First-principles data

In0.875Ga0.125As0.3125P0.6875/InP on InP(001) / HSE06 + spin-orbit coupling / barrier height for electrons going from the first layer to the second layer 0.141 eV / barrier height for holes going from the first layer to the second layer 0.179 eV / calculated band gap of the first layer 1.064 eV / calculated band gap of the second layer 1.384 eV
Ru(0001) coating on Sr-terminated SrHfO₃(010) (orthorhombic perovskite type) / r²SCAN+rVV10 / separation between the metal and substrate slabs 2.36 Å
RbSmS₂(0001) (R-3m) covered by Tl(10-11) (P6₃/mmc) / r²SCAN+rVV10 (remark: this method failed a lab check: work of separation) / ideal work of separation 0.21 J/m²
TlBiTe₂(0001) (R-3m) covered by SrIn₂P₂(0001) (P6₃/mmc) / r²SCAN+rVV10 / ideal work of separation 0.59 J/m² / shortest film–substrate distance 2.86 Å / interface dipole 0.82 eV